Simulation summary

Calculations on Nb$_6$W$_5$Al (Immm, orthorhombic) with r2SCAN yield an unscreened plasma energy of the conduction electrons of 4.68 eV, a smallest principal Drude plasma energy ħω_p of 4.32 eV, a ħω of the lowest plasmon of 22.72 eV, a −ε′/ε″ (633 nm) of 0.16, a solar absorptance α$_s$ (opaque) of 36 % and a visible light transmittance of a 10 nm film of 17 %.
With r2SCAN, we obtain for Na$_2$NpTiO$_6$ (P4mm, tetragonal) a m$_e$* (∥ ab) of 2.4 m_0 and a c-axis electron effective mass of 1.9 m_0.
With r2SCAN, we obtain for ZrCoAl5 (P4/mmm) a stiffness matrix element C$_{11}$ of 255 GPa, a stiffness matrix element C$_{12}$ of 45.1 GPa, a stiffness matrix element C$_{13}$ of 56.9 GPa, a stiffness matrix element C$_{33}$ of 265 GPa, a stiffness matrix element C$_{44}$ of 77.8 GPa and a stiffness matrix element C$_{66}$ of 81.0 GPa.
With r2SCAN, we obtain for YMgAu$_2$ (P4/mmm, tetragonal) a reflectance at 450 nm of 47 %, a reflectance at 550 nm of 73 %, a reflectance at 633 nm of 79 % and a reflectance at 650 nm of 79 %.
Calculations on BaCaSn3 (Cmce) with r2SCAN yield a perceptual lightness L* of 77, an a* value of -1, a CIE 1976 b* coordinate of 1 and a colour coordinate C* (CIELAB) of 1.
Calculations on ZrPd$_6$Si$_4$ (P$\bar{6}$m2, hexagonal) with r2SCAN yield an imaginary part of the dielectric constant due to interband transitions at 3 eV of 15 and an imaginary part of the dielectric constant due to interband transitions at 5 eV of 8.4.
Calculations on Nb$_2$V$_2$W$_3$ (C2/m, monoclinic) with r2SCAN yield a V$_{zz}$(Nb) of -2.95 ×10²¹ V/m², a niobium electric field gradient (EFG) asymmetry parameter of 0.71, a Nb NQCC (absolute value) of 22.8 MHz, a highest NQR transition frequency for Nb of 3.65 MHz, a V$_{zz}$(V) of -0.98 ×10²¹ V/m² and a vanadium electric field gradient (EFG) asymmetry parameter of 0.68.
With r2SCAN+rVV10, we obtain for C$_{10}$H$_{10}$Br$_6$CuN$_2$ (P$\bar{1}$, triclinic) a valence band edge splitting ΔE$_v$ between spin channels of 0.06 eV and an energy of the other spin channel's band edge above the conduction band minimum of 1.42 eV.
Calculations on Eu$_2$SI (R$\bar{3}$m, rhombohedral) with r2SCAN+rVV10 yield a net magnetization of 0.00 μB/atom.
With r2SCAN + SOC, we obtain for C$_7$H$_5$Cl$_2$O$_2$Re (P2$_1$/m, monoclinic) a hole-band spin splitting of 0.00 meV, a linear-in-k valence-band spin-splitting parameter of 0.00 eV Å, a conduction-band spin splitting Δ$_c$ of 0.00 meV and a conduction-band spin-splitting coefficient α of 0.00 eV Å.
With r2SCAN, we obtain for Sc$_5$HfN$_4$ (C2/m, monoclinic) an imaginary part of the dielectric constant due to interband transitions at 3 eV of 5.0 and an imaginary part of the dielectric constant due to interband transitions at 5 eV of 5.9.
Calculations on ScInS$_3$ (Cmc2$_1$, orthorhombic) with r2SCAN+rVV10 shifted to the HSE06 gap yield a n$_a$(589 nm) of 2.66, a refractive index n$_b$ at 589 nm of 2.51 and a refractive index at 589 nm for light polarized along c of 2.75.